With r2SCAN+rVV10, we obtain for an isolated Mo adatom on monolayer WSe2 under 1.5% biaxial tensile strain (remark: this method missed its lab check on barriers) a hopping diffusion barrier in the easiest direction of 0.079 eV. With LDA, we obtain for polar orthorhombic (Pca21) HfO2 with Al on 6.25% of the cation sites and W on 3.12% of the cation sites (stress-free, one quasi-random Hf29Al2WO64 cell) (remark: not checked against measurements; uncertain, as one strain is very soft) a Hill bulk modulus of 220 GPa and a Hill shear modulus of 112 GPa. With r2SCAN+rVV10, we obtain for a gain peak (mostly the O-H stretch of hydrogen-bonded OH bonded to two Hf) in the infrared difference spectrum (after less before, reacting groups only, field normal to the surface, 20 cm-1 line width) of the step N-H* + HfCl4 → N-HfCl3* + HCl on aminated m-HfO2(001) (bridging NH2: 3.8 nm⁻², bridging OH: 3.8 nm⁻²) (supercell cross-section 1.1 nm²) (remark: not checked against measurements; the product may have lower forms) an infrared intensity gained (per cell, as that of one line of the same height) of 1.6 km/mol. With ωB97M-V/SMD//B3LYP-D4, we obtain for the aqueous cleavage of the Si-C bond of SiF3-C6H5 (a cluster model of a low-k film, as made or after a plasma) by F⁻ (3 further explicit waters, etchant at 1 mol/L, associative path) (remark: this method missed its lab check; the change with temperature is unreliable) a Gibbs energy barrier at 80 °C (largest rise from the reactants or any minimum reached first) of 119.1 kJ/mol and a log10 of the Eyring rate per bond in s⁻¹ (80 °C, 1 mol/L of etchant) of -4.7. With r2SCAN+rVV10, we obtain for wurtzite Al0.67Sc0.33N with Zn on 8.33% of the cation sites and O on 8.33% of the anion sites (stress-free, one quasi-random Al28Sc16Zn4N44O4 cell, uniform polarization reversal through the layered hexagonal structure) (remark: not checked against measurements) a switching barrier of 89.7 meV per formula unit and an energy of the reversed state relative to the start, with the dopants left in place of 16.5 meV per formula unit. With r2SCAN ΔSCF on r2SCAN+rVV10 geometries, we obtain for a Cl atom (in C2H6ClSi; bonded to Si, and to Ir of the surface) of reacted SiMe2Cl2 (split into C2H6ClSi (on Ir and O) and Cl (on Ir)) on Ir(111)-(2×2) with 0.25 ML of O in fcc sites (coverage 0.98 × 10¹⁴ cm⁻²) (remark: its lab check passed, but had no case like this; other products may be lower) a core-level Cl 2p3/2 binding energy (from the Fermi level, calibrated to one measured line) of 199.00 eV. With r2SCAN on HSE06 geometries, we obtain for a Mn_{Al} center in alpha-Al2O3 (charge -1, spin 5/2, about C3 symmetry, nucleus: Mn with 6 O at 1.99 to 2.21 Å, part of the defect and with the most spin) (remark: transition-metal guests' couplings missed their lab check; the orbital term is left out, and may be large) an isotropic ⁵⁵Mn hyperfine coupling a of -120 MHz and an axial ⁵⁵Mn hyperfine coupling b (A∥ = a + 2b) of -1.35 MHz. With RPBE//rev-vdW-DF2, we obtain for Al(hfac) adsorbed on Rh(100) (hfac: hexafluoroacetylacetonate) (remark: the same calculation in rev-vdW-DF2 missed its lab check) a formation energy (against Al(s), H2O(g), CH4(g), HF(g) and H2(g)) of 9.50 eV. With r2SCAN, we obtain for interstitial H (charge -1; with two electrons trapped on metals) in amorphous 1:2:1 indium-gallium-zinc oxide (remark: not checked against measurements; a learned potential made the glass; without the cell's charged background, about 0.2 eV higher per unit of positive charge; with the core hole its sign may differ; some sites may ionize in a larger cell; most sites include a lasting rearrangement of the glass; most sites are probably less stable than at charge +1) an initial-state O 1s binding-energy shift (averaged over the O other than a hydroxyl's within 4 Å of the defect, relative to the same atoms without it, mean over 33 sites) of -0.04 eV, an initial-state O 1s binding-energy shift (averaged over the O other than a hydroxyl's within 4 Å of the defect, relative to the same atoms without it, lowest of 33 sites) of -0.32 eV and an initial-state O 1s binding-energy shift (averaged over the O other than a hydroxyl's within 4 Å of the defect, relative to the same atoms without it, highest of 33 sites) of 0.24 eV. With r2SCAN ΔSCF, we obtain for an O atom (neighbours In at 2.09 Å (which has 5 O), In at 2.18 Å (6 O), In at 2.22 Å (6 O), In at 2.27 Å (6 O)) in In2O3 in the amorphous phase (defect-free quenched configuration #7) (remark: not checked against measurements; a learned potential made the glass) a core-level O 1s binding-energy shift (relative to its element's mean in the defect-free film) of -0.04 eV. Calculations on the reaction O2* → 2 O* on Al/Cu-terminated θ-CuAl2(101) with harmonic transition-state theory on optB88-vdW//rev-vdW-DF2 (remark: the same calculation in rev-vdW-DF2 missed its lab check on barriers; it probably has a faster way to split) yield a log10 of the forward rate constant in s⁻¹ (200 °C) of 13.0, a log10 of the forward rate constant in s⁻¹ (300 °C) of 13.1, a log10 of the forward rate constant in s⁻¹ (400 °C) of 13.1, a log10 of the backward rate constant in s⁻¹ (300 °C, per site at unit coverages) of -32.9 and a log10 of the reaction probability per collision from the gas (300 °C) of 0.0. Calculations on the vapor-phase oxidative addition (OA) step Ir(CH2CHCH2)(CO)3 + SiH2Cl2 → IrH(CH2CHCH2)(SiHCl2)(CO)3 with ωB97X-D3(BJ) yield a Si-H distance (broken bond, in the product) of 2.53 Å, a Si-H Mayer bond order (broken bond, in the product) of 0.12, a Ir-Si distance (new bond in the product) of 2.36 Å, a Ir-Si Mayer bond order (new bond in the product) of 0.78, a Ir-H distance (new bond in the product) of 1.62 Å and a Ir-H Mayer bond order (new bond in the product) of 0.74. With r2SCAN with semicore states, we obtain for a Ga atom (bonded to 4 O at 1.79 to 1.95 Å) in a-Ga-Zn-O (cation ratio Ga:Zn = 5:1) (defect-free quenched configuration #3) (remark: such values missed their lab check; a learned potential made the glass) a quadrupole coupling C_Q of ⁷¹Ga of 25.2 MHz. With RPBE ΔSCF on r2SCAN+rVV10 geometries, we obtain for a surface Ru atom (bonded to H, 6 Al and 4 Ru; level with the adsorbate-free surface's top heavy atom) beside intact adsorbed dicobalt hexacarbonyl tert-butylacetylene on pristine RuAl(110) (coverage 1.00 × 10¹⁴ cm⁻²) (remark: its lab check passed, but had no case like this; partly dissociated, with a bond stretched by over 18%; its calibration, in a metal, may not carry over; at best metastable, as a reacted form is lower) a core-level Ru 3d5/2 binding energy (from the Fermi level, calibrated to one measured line) of 278.61 eV. With ωB97M-V/SMD//B3LYP-D4 with no outer waters, we obtain for the aqueous species MnBr(H2O)5⁺ (octahedral, S = 5/2) a Wiberg bond order from Mn to Br of 0.31, a lowest Wiberg bond order from Mn to water of 0.13 and a highest Wiberg bond order from Mn to water of 0.14. With HSE06 on r2SCAN geometries, we obtain for an O atom (bonded to 3 In and 1 Ga; 2.78 Å from the defect) at an O vacancy (charge +2; the missing O was bonded to 2 In and 1 Ga; nearest metals Ga at 2.0 Å, In at 2.3 Å, In at 2.6 Å, Ga at 2.9 Å and Ga at 3.7 Å) in amorphous In-Ga oxide (In:Ga = 2:1) (remark: such values missed their lab check; a learned potential made the glass) a quadrupole coupling C_Q of ¹⁷O of -4.11 MHz. Calculations on the reaction Ni(CO)4* → Ni(CO)3* + CO* on Ni-terminated δ-Ni2Si(100) (axes b < a < c) precovered with 5.7 CH3 per nm² (cell cross-section 1.05 nm^2) with harmonic transition-state theory on r2SCAN+rVV10//rev-vdW-DF2 (remark: the same calculation in rev-vdW-DF2 missed its lab check on clean surfaces' barriers; the layer rearranges into a higher form than its reference, and a lower one may exist; it may split as it lands; the saddle is mainly another motion than the bond's breaking; may be too fast, as any rise to the separated fragments isn't counted) yield a log10 of the forward rate constant in s⁻¹ (200 °C) of 8.7, a log10 of the forward rate constant in s⁻¹ (300 °C) of 9.3 and a log10 of the forward rate constant in s⁻¹ (400 °C) of 9.8. With r2SCAN+rVV10, we obtain for the ligand transfer F* + CH3OH → OCH3* + HF, which hands OCH3 to a top Zr atom (originally bonded to 6 F) on (100) surface of β-ZrF4 (1.54 nm^2 surface supercell) (remark: the saddle may be that of another motion) a Bader charge of the reacting Zr atom at the transition state of 2.82 e, a Bader charge of the reacting F atom at the transition state of -0.76 e, a Bader charge of the reacting H atom at the transition state of 0.76 e and a Bader charge of the reacting O atom at the transition state of -1.15 e. With r2SCAN, we obtain for the W adatom on Si/W-terminated C11b WSi2(103) (ideal cut) (remark: this method missed its lab check on pure metals' adatoms; its lowest form is W on Si's site plus Si adatom; this ideal face wouldn't be stable in equilibrium; may not be converged with the cell's size) an activation energy of diffusion, formation plus migration (along [010], stoichiometric crystal at 300 °C) of 2.34 eV. With HSE06 on r2SCAN geometries, we obtain for R3m InGaZnO4 with 25% of the Zn atoms replaced by Tl (3.1×10²¹ cm⁻³) (Ga and Zn on separate crystal planes, periodically arranged neutral dopants, cell fixed to the undoped r2SCAN one, spin-orbit interaction omitted) (remark: not checked against measurements; its carriers are neither clearly free nor bound; the conduction band edge is ill-defined) a shift on doping of the lowest level into which the conduction band edge splits (majority spin) of -1.113 eV, a spectral weight of the lowest level into which the conduction band edge splits (majority spin) of 77 %, a shift on doping of the second-lowest level into which the conduction band edge splits (majority spin) of 1.731 eV and a spectral weight of the second-lowest level into which the conduction band edge splits (majority spin) of 21 %. Calculations on gaseous RuOCl (name: chlorooxoruthenium) with binary-encounter-Bethe (BEB) theory on G0W0 levels//ωB97X-D3(BJ) (remark: not checked against measurements; a ground state's spin is unsure) yield a total electron-impact ionization cross section at 70 eV of 10.5 Å², a total electron-impact ionization cross section at 100 eV of 10.4 Å², a total electron-impact ionization cross section at 200 eV of 8.49 Å², a total electron-impact ionization cross section at 500 eV of 5.11 Å² and a total electron-impact ionization cross section at 1000 eV of 3.13 Å². With r2SCAN+rVV10, we obtain for the reaction Cu(acac)2 → Cu(acac)* + acac* (dissociative adsorption) on bare W(110) facet (periodic surface cell, 1.13 nm²) a zero-point correction to the adsorption energy before reaction of -0.12 eV. Calculations on a zero-bias junction of w-Zn0.67Mg0.33O(0001) with Zr-terminated ZrN(111) on both sides (8 cation planes across the film, ordered cation sublattice with zigzag chains of the minority species, film's in-plane lattice imposed on NaCl-type ZrN, no domain walls) with PBEsol on r2SCAN+rVV10 geometries (remark: the same calculation in r2SCAN+rVV10 missed its lab check; an interface reacted; carriers spilled into the film in r2SCAN+rVV10, so barriers and fields reflect a pinned band edge, not the interface; includes any change in the interface's bonding) yield a change in the electron barrier on polarization switching (pointing away from the electrode minus toward it) of 0.59 eV. Calculations on the reaction Co(tmeda)Cl2* → Co(CH3N(CH2)CH2CH2N(CH3)CH3)Cl2* + H* on Si-terminated CoSi2(111) precovered with 16.1 Si per nm² (1.49 nm² cell, tmeda: tetramethylethylenediamine) with RPBE//rev-vdW-DF2 (remark: the clean surface was searched harder than the layer; only an estimate, as no saddle converged; a reactant or product has no intact minimum; it binds differently on the clean surface) yield an energy of the transition state less that on the clean surface, both relative to the gas of 0.91 eV.